{"compound": "near-interfacial C-site Si in the SiO2/4H-SiC(11-20) system", "system": "in 4H-SiC, d = 6.8 Å from interface 1, site CN = 4 (Si)", "method": "TASK", "remark": "one site in one model; the same calculation in HSE06 missed its lab check", "Fermi level above the 4H-SiC VBM at which charge states +1 and 0 have equal formation energy [eV]": 0.04}